Relaxed structures from a DFT study of an O vacancy near the interface of SiO2 on the polar faces of GaN

They can include metastable forms and reference structures, such as a clean host or a free molecule. Learned potentials proposed many of the starting structures, and made any amorphous part.

A reaction's end (Ga79H7N75O72Si33, charge +1), relaxed in r2SCAN:
266
Lattice="11.4786 0 0 -0.4415 11.4701 0 0.483 -0.349 25.1699" pbc="T T T"
N 2.297 8.861 0.377
N 8.473 7.237 0.508
N 4.587 11.142 0.597
N 9.393 4.212 0.688
N 6.262 4.913 0.717
N 3.243 5.787 0.668
N 0.119 6.51 0.702
N 5.424 8.04 0.696
N 1.894 0.5 0.83
N 1.021 3.505 0.83
N 10.714 9.601 0.818
N 7.724 10.382 0.831
N 10.315 1.216 0.887
N 7.203 1.95 0.877
N 4.127 2.758 0.958
Ga 4.057 9.384 1.216
Ga 8.032 5.459 1.271
Ga 1.863 7.102 1.261
Ga 10.268 7.774 1.269
Ga 1.03 10.129 1.313
Ga 6.76 0.142 1.386
Ga 3.718 0.919 1.362
Ga 8.982 2.459 1.433
Ga 2.771 4.016 1.428
Ga 11.129 4.769 1.359
Ga 5.025 6.219 1.385
Ga 7.233 8.583 1.351
Ga 0.56 1.735 1.498
Ga 5.897 3.216 1.516
Ga 9.457 10.924 1.493
N 8.063 5.52 3.248
N 1.903 7.07 3.228
N 10.255 7.801 3.242
N 4.09 9.339 3.202
N 6.754 0.144 3.335
N 3.681 0.917 3.325
N 2.771 4.009 3.348
N 11.151 4.749 3.308
N 4.99 6.278 3.303
N 7.195 8.56 3.282
N 1.028 10.095 3.264
N 0.586 1.703 3.41
N 8.955 2.461 3.377
N 5.876 3.218 3.424
N 9.42 10.871 3.409
Ga 0.123 6.544 3.909
Ga 8.513 7.282 3.947
Ga 5.415 8.075 3.927
Ga 2.349 8.84 3.931
Ga 1.914 0.403 3.969
Ga 10.291 1.195 4.029
Ga 7.195 1.924 4.011
Ga 4.091 2.707 4.001
Ga 1.003 3.499 3.997
Ga 9.38 4.261 3.966
Ga 6.324 5.018 3.989
Ga 3.217 5.796 3.952
Ga 10.746 9.568 3.95
Ga 7.64 10.344 3.981
Ga 4.546 11.104 3.962
N 1.897 0.397 5.913
N 7.177 1.931 5.94
N 4.08 2.712 5.943
N 1.002 3.479 5.921
N 9.375 4.261 5.909
N 6.308 5.019 5.925
N 3.232 5.78 5.887
N 0.131 6.538 5.871
N 8.509 7.292 5.899
N 5.428 8.066 5.888
N 2.353 8.844 5.884
N 10.752 9.574 5.896
N 7.639 10.339 5.925
N 4.548 11.105 5.916
N 10.29 1.18 5.967
Ga 8.942 2.467 6.545
Ga 11.152 4.746 6.537
Ga 1.909 7.054 6.51
Ga 10.275 7.807 6.543
Ga 6.758 0.144 6.575
Ga 3.654 0.909 6.559
Ga 0.598 1.689 6.572
Ga 5.862 3.231 6.562
Ga 2.754 4.01 6.562
Ga 8.058 5.523 6.601
Ga 4.987 6.288 6.578
Ga 7.191 8.562 6.577
Ga 4.114 9.326 6.577
Ga 1.019 10.097 6.581
Ga 9.419 10.835 6.554
N 1.932 7.053 8.432
N 6.767 0.145 8.525
N 3.647 0.909 8.505
N 0.611 1.677 8.523
N 8.924 2.461 8.467
N 5.848 3.236 8.503
N 2.722 4.019 8.497
N 11.144 4.723 8.475
N 4.992 6.281 8.535
N 10.267 7.805 8.49
N 7.2 8.564 8.536
N 4.13 9.322 8.542
N 9.438 10.818 8.497
N 8.036 5.515 8.558
N 1.02 10.1 8.552
Ga 10.272 1.181 9.025
Ga 0.162 6.528 9.01
Ga 7.167 1.954 9.14
Ga 4.053 2.735 9.071
Ga 9.376 4.226 9.139
Ga 2.339 8.802 9.149
Ga 4.548 11.138 9.133
Ga 1.912 0.404 9.237
Ga 0.979 3.467 9.195
Ga 6.266 4.991 9.247
Ga 3.218 5.78 9.185
Ga 8.516 7.29 9.205
Ga 5.463 8.034 9.215
Ga 10.751 9.549 9.216
Ga 7.677 10.348 9.176
N 10.236 1.188 10.899
N 0.226 6.525 10.873
N 3.99 2.763 10.952
N 7.127 1.958 11.085
N 9.359 4.208 11.075
N 3.229 5.771 11.104
N 2.378 8.802 11.094
N 7.743 10.37 11.121
N 4.537 11.155 11.109
N 0.903 3.435 11.214
N 8.512 7.272 11.178
N 5.486 8.054 11.232
N 10.793 9.489 11.249
N 1.932 0.41 11.29
N 6.217 4.959 11.256
Ga 4.131 9.346 11.494
Ga 11.108 4.847 11.616
Ga 6.801 0.162 11.712
Ga 0.436 1.576 11.714
Ga 8.924 2.418 11.676
Ga 5.723 3.121 11.732
Ga 10.351 7.597 11.681
Ga 9.54 10.91 11.687
Ga 3.753 1.051 11.752
Ga 2.722 4.004 11.797
Ga 8.018 5.452 11.776
Ga 1.897 7.003 11.794
Ga 7.274 8.619 11.893
Ga 1.097 10.036 11.923
Ga 4.915 6.27 11.97
O 10.627 6.043 13.066
O 10.957 0.322 13.192
O 4.89 2.02 13.203
H 2.741 3.942 13.32
H 1.683 6.931 13.301
O 6.636 -0.186 13.447
O 8.925 1.975 13.434
O 8.175 5.306 13.565
O 7.412 8.923 13.686
O 1.471 9.753 13.665
O 4.799 6.376 13.796
Si 9.815 0.917 14.261
Si 9.598 5.572 14.252
Si 7.071 10.34 14.408
Si 4.956 2.395 14.811
O 8.493 11.108 14.755
O 6.049 3.615 14.878
O 3.149 8.057 14.938
O 10.126 4.234 14.964
Si 2.38 9.479 14.952
O 3.546 10.621 14.968
Si 3.926 6.652 15.13
O 3.494 2.874 15.305
O 2.817 5.458 15.312
O 9.619 6.812 15.294
O 10.569 1.666 15.477
O 0.968 3.488 15.674
O 6.102 10.217 15.717
O 5.425 1.175 15.755
Si 10.881 3.192 15.938
Si 2.487 3.991 15.908
O 7.362 5.816 16.046
Si 4.737 11.053 15.987
Si 6.77 4.287 16.17
O 1.516 9.57 16.304
Si 8.507 6.923 16.45
O 4.773 6.75 16.554
O 7.898 3.266 16.706
O 8.167 8.5 16.666
O 10.474 9.869 16.858
O 5.619 4.406 17.313
O 10.343 3.335 17.479
O 2.645 4.057 17.492
Si 0.468 9.579 17.5
Si 8.997 9.633 17.491
O 4.236 10.759 17.501
O 8.078 10.95 17.693
Si 5.254 5.894 17.869
O 9.099 6.457 17.885
Si 8.812 3.178 18.051
O 0.489 8.142 18.276
O 0.89 10.763 18.546
O 6.58 6.394 18.715
O 8.557 1.797 18.836
Si 2.717 4.819 18.892
O 4.04 5.764 18.929
Si 4.862 -0.223 19.031
Si 7.987 0.297 19.003
O 9.36 9.177 19.015
O 8.347 4.336 19.1
O 1.414 5.751 19.138
Si 8.12 5.942 19.073
O 6.397 0.247 19.18
O 3.962 1.108 19.278
Si 0.973 7.252 19.54
O 2.819 3.609 19.94
O 4.014 10.006 20.037
Si 1.181 -0.203 20.084
O 2.285 7.961 20.168
Si 3.106 2.064 20.275
O 1.653 1.322 20.358
Si 9.412 10.086 20.362
O 8.13 11.061 20.352
O 8.597 6.585 20.478
O 10.678 11.076 20.508
O 11.239 7.117 20.638
Si 2.847 9.277 20.912
O 1.639 10.339 21.056
Si 9.776 7.353 21.278
O 9.46 8.929 21.481
O 3.984 2.231 21.627
O 5.309 0.064 22.373
O 3.171 8.749 22.451
Si 4.824 1.531 22.789
O 9.704 6.775 22.833
O 4.997 4.7 23.399
O 2.394 5.44 23.43
O 5.571 8.932 23.392
O 6.014 2.348 23.542
O 11.136 4.584 23.548
O 9.776 2.254 23.604
O 8.413 4.474 23.621
O 6.997 6.557 23.643
O 0.918 7.804 23.566
O 1.103 1.245 23.731
O 7.751 -0.274 23.775
O 8.233 8.633 23.824
Si 2.186 8.759 23.753
O 1.709 10.3 23.802
Ga 5.562 10.702 23.794
O 9.893 10.658 23.801
O 3.679 1.166 23.944
Ga 6.643 4.072 23.936
Ga 0.697 6.015 23.906
H 4.433 6.947 23.891
Si 8.566 7.055 23.94
Si 9.828 3.791 24.036
Ga 10.842 0.903 24.084
Si 3.808 5.434 24.093
Si 5.853 7.602 24.135
Si 2.319 0.363 24.248
Si 8.432 10.175 24.23
H 7.663 1.575 25.021
H 1.481 3.071 24.978
H 11.134 9.348 24.969
H 4.691 2.411 25.113

A reaction's end (Ga79H7N75O72Si33, charge +1), relaxed in r2SCAN:
266
Lattice="11.4786 0 0 -0.4415 11.4701 0 0.483 -0.349 25.1699" pbc="T T T"
N 2.288 8.851 0.378
N 8.462 7.239 0.498
N 4.575 11.123 0.597
N 9.396 4.214 0.675
N 6.244 4.91 0.692
N 3.259 5.785 0.669
N 0.125 6.511 0.705
N 5.414 8.02 0.728
N 1.893 0.495 0.833
N 1.017 3.5 0.824
N 10.708 9.601 0.815
N 7.717 10.375 0.819
N 10.315 1.212 0.881
N 7.2 1.944 0.863
N 4.121 2.748 0.957
Ga 4.062 9.362 1.222
Ga 8.03 5.464 1.257
Ga 1.869 7.091 1.275
Ga 10.259 7.771 1.257
Ga 7.203 8.576 1.335
Ga 1.025 10.12 1.315
Ga 6.752 0.132 1.373
Ga 3.717 0.906 1.369
Ga 8.981 2.457 1.421
Ga 2.771 4.03 1.401
Ga 11.131 4.77 1.356
Ga 5.016 6.225 1.42
Ga 0.558 1.733 1.498
Ga 5.892 3.207 1.506
Ga 9.446 10.918 1.485
N 8.056 5.514 3.235
N 1.902 7.065 3.239
N 10.251 7.796 3.236
N 4.085 9.334 3.213
N 6.749 0.14 3.326
N 3.679 0.912 3.328
N 2.768 4.005 3.334
N 11.148 4.745 3.306
N 4.992 6.266 3.33
N 7.191 8.558 3.278
N 1.024 10.09 3.265
N 0.582 1.699 3.409
N 8.951 2.458 3.367
N 5.874 3.214 3.413
N 9.415 10.868 3.403
Ga 0.117 6.542 3.908
Ga 8.507 7.279 3.938
Ga 5.415 8.072 3.931
Ga 2.346 8.836 3.937
Ga 10.739 9.563 3.945
Ga 1.91 0.398 3.968
Ga 10.286 1.191 4.023
Ga 7.192 1.918 4.003
Ga 4.086 2.706 3.993
Ga 1.003 3.497 3.99
Ga 9.377 4.258 3.958
Ga 6.325 5.008 3.994
Ga 3.213 5.785 3.957
Ga 7.635 10.338 3.974
Ga 4.544 11.097 3.962
N 1.894 0.393 5.913
N 7.174 1.927 5.934
N 4.078 2.709 5.938
N 1 3.476 5.917
N 9.371 4.257 5.903
N 6.308 5.012 5.929
N 3.228 5.775 5.892
N 0.127 6.535 5.87
N 8.505 7.287 5.894
N 5.425 8.062 5.893
N 2.349 8.841 5.889
N 10.747 9.571 5.892
N 7.635 10.336 5.922
N 4.546 11.102 5.918
N 10.285 1.177 5.962
Ga 8.938 2.464 6.54
Ga 11.149 4.742 6.532
Ga 1.905 7.05 6.51
Ga 10.27 7.803 6.539
Ga 9.414 10.832 6.55
Ga 6.756 0.141 6.572
Ga 3.652 0.906 6.556
Ga 0.594 1.686 6.567
Ga 5.859 3.225 6.561
Ga 2.751 4.005 6.561
Ga 8.057 5.52 6.599
Ga 4.985 6.283 6.577
Ga 7.189 8.559 6.575
Ga 4.112 9.323 6.578
Ga 1.014 10.093 6.58
N 1.928 7.05 8.433
N 6.765 0.142 8.524
N 3.644 0.907 8.504
N 0.607 1.674 8.52
N 8.921 2.458 8.463
N 5.844 3.232 8.503
N 2.719 4.015 8.496
N 11.141 4.72 8.471
N 4.989 6.277 8.536
N 10.263 7.803 8.489
N 7.198 8.561 8.536
N 4.127 9.32 8.545
N 9.434 10.816 8.495
N 8.034 5.513 8.557
N 1.016 10.097 8.551
Ga 10.268 1.178 9.021
Ga 0.159 6.525 9.006
Ga 7.165 1.951 9.139
Ga 4.05 2.732 9.071
Ga 9.373 4.224 9.136
Ga 2.335 8.8 9.148
Ga 4.545 11.136 9.131
Ga 1.908 0.402 9.232
Ga 0.976 3.464 9.191
Ga 6.264 4.988 9.246
Ga 3.215 5.777 9.183
Ga 8.512 7.288 9.205
Ga 5.46 8.031 9.214
Ga 10.747 9.547 9.213
Ga 7.674 10.345 9.176
N 10.233 1.186 10.897
N 0.223 6.523 10.87
N 3.986 2.762 10.953
N 7.125 1.956 11.085
N 9.355 4.207 11.073
N 3.225 5.769 11.104
N 2.373 8.801 11.094
N 7.739 10.368 11.123
N 4.535 11.153 11.11
N 0.9 3.433 11.211
N 8.509 7.271 11.181
N 5.483 8.052 11.234
N 1.928 0.408 11.287
N 6.214 4.958 11.257
N 10.791 9.488 11.251
Ga 4.127 9.344 11.491
Ga 11.104 4.844 11.612
Ga 6.798 0.16 11.713
Ga 3.749 1.049 11.747
Ga 0.433 1.575 11.71
Ga 8.921 2.416 11.674
Ga 5.72 3.119 11.731
Ga 10.348 7.596 11.678
Ga 9.537 10.909 11.687
Ga 2.717 4.003 11.798
Ga 8.016 5.45 11.776
Ga 1.893 7.002 11.791
Ga 7.27 8.618 11.896
Ga 1.095 10.036 11.923
Ga 4.911 6.268 11.969
O 10.628 6.039 13.065
O 10.954 0.324 13.193
O 4.889 2.026 13.206
H 2.73 3.946 13.322
H 1.679 6.934 13.3
O 8.927 1.982 13.435
O 6.633 -0.179 13.451
O 8.176 5.304 13.566
O 7.402 8.928 13.692
O 1.48 9.768 13.666
O 4.789 6.367 13.797
Si 9.815 0.921 14.26
Si 9.599 5.574 14.251
Si 7.068 10.347 14.413
Si 4.958 2.404 14.811
O 8.491 11.114 14.757
O 6.051 3.624 14.877
O 3.148 8.062 14.933
O 10.125 4.243 14.976
Si 2.384 9.487 14.955
O 3.548 10.629 14.986
Si 3.923 6.657 15.132
O 3.497 2.882 15.31
O 2.816 5.464 15.343
O 9.618 6.821 15.286
O 10.569 1.671 15.478
O 0.968 3.492 15.687
O 6.103 10.23 15.728
O 5.428 1.188 15.76
Si 10.88 3.196 15.943
Si 2.488 3.99 15.922
O 7.361 5.83 16.044
Si 4.739 11.068 15.999
Si 6.771 4.299 16.166
O 1.522 9.57 16.309
Si 8.511 6.937 16.444
O 4.776 6.769 16.552
O 7.897 3.28 16.71
O 8.18 8.515 16.665
O 10.484 9.892 16.863
O 5.618 4.421 17.307
O 10.342 3.337 17.486
O 2.645 4.031 17.512
Si 0.476 9.592 17.507
Si 9.007 9.648 17.494
O 4.237 10.788 17.518
O 8.087 10.964 17.698
Si 5.257 5.909 17.861
O 9.101 6.466 17.879
Si 8.809 3.19 18.055
O 0.482 8.153 18.283
O 0.911 10.78 18.549
O 6.58 6.407 18.711
O 8.55 1.811 18.844
Si 2.722 4.825 18.893
O 4.041 5.774 18.922
Si 8.002 0.304 19.014
O 9.371 9.191 19.017
Si 4.88 -0.226 19.055
O 8.346 4.351 19.103
O 1.414 5.75 19.133
Si 8.122 5.959 19.068
O 6.415 0.235 19.204
O 4.005 1.119 19.345
Si 0.963 7.251 19.54
O 2.857 3.634 19.972
O 4.02 9.996 20.046
Si 1.2 -0.187 20.088
O 2.279 7.962 20.157
Si 3.131 2.086 20.306
O 1.685 1.337 20.383
Si 9.434 10.097 20.366
O 8.153 11.073 20.361
O 8.59 6.61 20.469
O 10.695 11.098 20.503
O 11.235 7.101 20.64
Si 2.842 9.269 20.914
O 1.65 10.348 21.056
Si 9.774 7.354 21.288
O 9.493 8.939 21.481
O 4.025 2.301 21.675
O 5.328 0.04 22.381
O 3.143 8.729 22.447
H 4.478 4.056 22.643
Si 4.849 1.496 22.809
O 9.667 6.765 22.829
O 4.905 4.689 23.257
O 2.493 5.657 23.428
O 5.996 2.413 23.516
O 5.494 8.819 23.453
O 9.824 2.262 23.582
O 8.454 4.456 23.584
O 11.189 4.596 23.55
O 0.859 7.847 23.581
O 1.115 1.24 23.727
O 6.968 6.5 23.677
O 7.708 -0.308 23.765
O 8.211 8.631 23.79
Si 2.169 8.752 23.757
O 1.724 10.302 23.798
Ga 5.541 10.589 23.789
O 9.867 10.663 23.787
O 3.69 1.154 23.941
Ga 6.699 4.105 23.939
Ga 0.741 6.042 23.91
Si 8.521 7.06 23.933
Si 9.874 3.796 24.023
Ga 10.852 0.891 24.082
Si 3.922 5.787 24.101
Si 5.654 7.423 24.154
Si 8.412 10.161 24.216
Si 2.325 0.357 24.256
H 7.661 1.562 25.008
H 1.469 3.066 24.974
H 11.133 9.338 24.965
H 4.68 2.398 25.114

A reaction's end (Ga79H7N75O72Si33, charge +1), relaxed in HSE06:
266
Lattice="11.4786 0 0 -0.4415 11.4701 0 0.483 -0.349 25.1699" pbc="T T T"
N 2.303 8.862 0.387
N 8.478 7.24 0.513
N 4.591 11.143 0.609
N 9.398 4.214 0.697
N 6.264 4.912 0.724
N 3.251 5.788 0.675
N 0.126 6.51 0.713
N 5.43 8.041 0.707
N 1.899 0.498 0.841
N 1.026 3.504 0.838
N 10.718 9.602 0.827
N 7.727 10.381 0.847
N 10.317 1.218 0.896
N 7.206 1.951 0.888
N 4.131 2.756 0.964
Ga 4.063 9.386 1.222
Ga 8.035 5.46 1.272
Ga 1.87 7.102 1.267
Ga 10.274 7.774 1.275
Ga 1.034 10.128 1.319
Ga 6.763 0.143 1.395
Ga 3.722 0.92 1.37
Ga 8.986 2.461 1.438
Ga 2.776 4.015 1.431
Ga 11.134 4.769 1.366
Ga 5.031 6.219 1.39
Ga 7.238 8.582 1.358
Ga 0.563 1.735 1.502
Ga 5.899 3.216 1.522
Ga 9.461 10.925 1.498
N 8.066 5.522 3.249
N 1.907 7.072 3.232
N 10.259 7.801 3.246
N 4.094 9.34 3.206
N 6.756 0.145 3.342
N 3.684 0.918 3.331
N 11.155 4.75 3.313
N 4.994 6.28 3.306
N 7.199 8.56 3.287
N 1.032 10.095 3.269
N 0.588 1.704 3.413
N 8.958 2.463 3.382
N 5.878 3.22 3.428
N 2.775 4.01 3.35
N 9.424 10.872 3.413
Ga 0.127 6.546 3.911
Ga 8.517 7.282 3.949
Ga 5.419 8.076 3.929
Ga 2.353 8.84 3.934
Ga 1.916 0.403 3.97
Ga 10.294 1.196 4.03
Ga 7.198 1.926 4.013
Ga 4.094 2.709 4.003
Ga 1.006 3.5 3.997
Ga 9.383 4.264 3.966
Ga 6.327 5.02 3.989
Ga 3.221 5.797 3.953
Ga 10.749 9.568 3.952
Ga 7.644 10.344 3.982
Ga 4.549 11.104 3.965
N 1.899 0.398 5.913
N 7.179 1.934 5.94
N 4.083 2.713 5.943
N 1.004 3.481 5.92
N 9.377 4.263 5.908
N 6.31 5.021 5.924
N 3.234 5.782 5.887
N 0.134 6.54 5.871
N 8.511 7.293 5.899
N 5.43 8.068 5.888
N 2.355 8.845 5.885
N 10.754 9.575 5.895
N 7.641 10.341 5.925
N 4.55 11.106 5.917
N 10.292 1.182 5.966
Ga 8.944 2.47 6.54
Ga 11.154 4.748 6.533
Ga 1.911 7.055 6.508
Ga 10.277 7.808 6.541
Ga 9.421 10.836 6.55
Ga 6.76 0.146 6.57
Ga 3.656 0.911 6.555
Ga 0.601 1.69 6.569
Ga 5.863 3.234 6.559
Ga 2.755 4.012 6.559
Ga 8.06 5.525 6.598
Ga 4.989 6.289 6.575
Ga 7.193 8.564 6.573
Ga 4.116 9.328 6.575
Ga 1.021 10.098 6.577
N 1.931 7.055 8.429
N 6.768 0.148 8.518
N 3.647 0.912 8.499
N 0.612 1.679 8.518
N 8.925 2.464 8.461
N 5.848 3.239 8.498
N 2.722 4.021 8.492
N 11.145 4.725 8.47
N 4.993 6.282 8.529
N 10.268 7.808 8.487
N 7.201 8.566 8.53
N 4.131 9.324 8.541
N 1.021 10.102 8.545
N 9.439 10.82 8.492
N 8.036 5.518 8.553
Ga 10.274 1.183 9.014
Ga 0.162 6.529 9.004
Ga 7.168 1.957 9.13
Ga 4.054 2.738 9.062
Ga 9.376 4.23 9.131
Ga 2.337 8.805 9.141
Ga 4.55 11.142 9.123
Ga 1.913 0.405 9.229
Ga 0.979 3.47 9.187
Ga 6.267 4.994 9.242
Ga 3.219 5.783 9.177
Ga 8.516 7.293 9.199
Ga 5.465 8.035 9.206
Ga 10.753 9.552 9.209
Ga 7.678 10.351 9.166
N 10.237 1.191 10.886
N 3.99 2.765 10.942
N 0.221 6.527 10.867
N 7.126 1.962 11.073
N 9.357 4.213 11.065
N 3.229 5.774 11.095
N 2.377 8.808 11.084
N 7.744 10.376 11.109
N 4.536 11.158 11.097
N 0.898 3.437 11.203
N 6.217 4.963 11.25
N 8.511 7.277 11.171
N 5.485 8.058 11.22
N 10.794 9.492 11.241
N 1.933 0.413 11.28
Ga 4.131 9.349 11.468
Ga 11.103 4.85 11.608
Ga 6.801 0.166 11.696
Ga 3.752 1.055 11.735
Ga 0.437 1.579 11.695
Ga 8.924 2.42 11.658
Ga 5.721 3.124 11.719
Ga 10.348 7.602 11.669
Ga 9.541 10.915 11.672
Ga 2.718 4.006 11.781
Ga 8.02 5.457 11.768
Ga 1.896 7.008 11.778
Ga 7.272 8.627 11.879
Ga 1.098 10.039 11.918
Ga 4.913 6.274 11.962
O 10.62 6.046 13.059
O 10.955 0.332 13.172
O 4.879 2.038 13.196
H 2.732 3.938 13.309
H 1.675 6.94 13.29
O 6.633 -0.17 13.431
O 8.938 1.986 13.415
O 8.179 5.311 13.556
O 7.4 8.945 13.669
O 1.484 9.755 13.657
O 4.779 6.389 13.785
Si 9.818 0.925 14.24
Si 9.596 5.575 14.247
Si 7.067 10.36 14.39
O 8.491 11.122 14.728
Si 4.942 2.397 14.806
O 6.04 3.608 14.89
O 10.126 4.242 14.964
O 3.128 8.046 14.951
Si 2.37 9.471 14.956
O 3.541 10.602 14.988
Si 3.914 6.648 15.125
O 3.483 2.879 15.303
O 2.809 5.453 15.3
O 9.606 6.807 15.296
O 10.57 1.671 15.457
O 5.399 1.173 15.743
O 0.96 3.488 15.673
O 6.106 10.236 15.702
Si 10.875 3.192 15.931
Si 2.476 3.993 15.904
O 7.357 5.803 16.05
Si 4.735 11.052 15.988
Si 6.762 4.278 16.179
O 1.494 9.563 16.297
O 4.766 6.734 16.546
Si 8.5 6.909 16.455
O 7.888 3.26 16.715
O 8.161 8.483 16.683
O 10.462 9.848 16.866
O 5.614 4.4 17.32
O 10.333 3.322 17.471
O 2.624 4.074 17.487
Si 0.458 9.563 17.501
Si 8.99 9.617 17.503
O 4.259 10.759 17.508
O 8.075 10.934 17.705
Si 5.249 5.888 17.865
O 9.09 6.438 17.886
Si 8.808 3.169 18.052
O 0.494 8.127 18.277
O 0.877 10.747 18.544
O 6.575 6.381 18.714
O 8.555 1.787 18.832
Si 2.717 4.817 18.892
O 4.035 5.764 18.923
Si 4.875 -0.237 19.042
Si 7.992 0.289 19.01
O 9.361 9.172 19.025
O 8.347 4.323 19.105
Si 8.113 5.928 19.073
O 6.407 0.232 19.202
O 1.417 5.744 19.165
O 3.973 1.089 19.294
Si 0.967 7.246 19.548
O 2.839 3.596 19.924
O 4.023 9.987 20.038
Si 1.185 -0.208 20.076
O 2.269 7.964 20.181
O 1.649 1.32 20.332
Si 3.107 2.053 20.27
Si 9.417 10.081 20.367
O 8.147 11.066 20.357
O 8.59 6.575 20.475
O 10.69 11.056 20.52
O 11.225 7.116 20.636
Si 2.849 9.275 20.916
O 1.66 10.355 21.048
Si 9.763 7.347 21.275
O 9.446 8.921 21.482
O 3.962 2.219 21.635
O 5.319 0.076 22.388
O 3.165 8.751 22.456
Si 4.816 1.535 22.794
O 9.688 6.78 22.831
O 5.012 4.729 23.404
O 2.409 5.443 23.444
O 5.558 8.935 23.413
O 5.994 2.364 23.545
O 9.791 2.264 23.613
O 8.416 4.477 23.639
O 11.133 4.6 23.561
O 0.93 7.8 23.585
O 6.999 6.565 23.653
O 7.752 -0.273 23.802
O 1.106 1.238 23.753
O 8.221 8.636 23.843
Si 2.192 8.759 23.765
O 1.716 10.298 23.815
Ga 5.565 10.706 23.804
O 9.888 10.659 23.824
Ga 6.644 4.077 23.94
Ga 0.715 6.012 23.919
H 4.431 6.964 23.911
Si 8.566 7.06 23.948
O 3.681 1.16 23.955
Si 9.833 3.799 24.047
Ga 10.843 0.904 24.092
Si 3.821 5.446 24.102
Si 5.862 7.609 24.149
Si 2.323 0.359 24.262
Si 8.431 10.175 24.251
H 7.666 1.571 25.034
H 1.485 3.066 24.99
H 11.138 9.35 24.981
H 4.698 2.401 25.12
